DFT results

monoclinic Sc₃AsTe₂ in C2/m / r²SCAN+rVV10, with independent particles / film's extinction coefficient k at 365 nm 1.57 / film's refractive index n at 365 nm 3.08
orthorhombic Ge₂ON₂ in Cmc2₁ / r²SCAN with the gap of HSE06, with independent particles / film's extinction coefficient k at 365 nm 0.00 / film's refractive index n at 365 nm 1.99
tetragonal Pd₂Bi in I4/mmm / r²SCAN, with independent particles / film's extinction coefficient k at 365 nm 2.81 / film's refractive index n at 365 nm 1.88
Ba3As4 in Fdd2 / r²SCAN+rVV10 with the gap of HSE06, with independent particles / film's extinction coefficient k at 365 nm 1.40 / film's refractive index n at 365 nm 2.93
Ba3Pt2Zn2As4 in P-3m1 / r²SCAN, with independent particles / film's extinction coefficient k at 365 nm 1.51 / film's refractive index n at 365 nm 2.95
triclinic Ca₃Bi₂V₃O₁₄ in P1̄ / r²SCAN, with independent particles / film's extinction coefficient k at 365 nm 0.13 / film's refractive index n at 365 nm 2.49
monoclinic Sc₅SiTe₅ in C2/m / r²SCAN+rVV10, with independent particles / film's extinction coefficient k at 365 nm 1.84 / film's refractive index n at 365 nm 2.64
hexagonal Sc₅Sn₃ in P6₃/mcm / r²SCAN, with independent particles / film's extinction coefficient k at 365 nm 1.81 / film's refractive index n at 365 nm 2.39
orthorhombic Sc₃Co₂Ge₃ in Cmcm / r²SCAN, with independent particles / film's extinction coefficient k at 365 nm 2.34 / film's refractive index n at 365 nm 2.68
Ti2ZnB2 in Cmmm / r²SCAN, with independent particles / film's extinction coefficient k at 365 nm 2.33 / film's refractive index n at 365 nm 2.63
Nb in Im-3m / r²SCAN, with independent particles / film's extinction coefficient k at 365 nm 3.01 / film's refractive index n at 365 nm 2.61
L21 Cu₂ZrIn / r²SCAN, with independent particles / film's extinction coefficient k at 365 nm 2.04 / film's refractive index n at 365 nm 3.34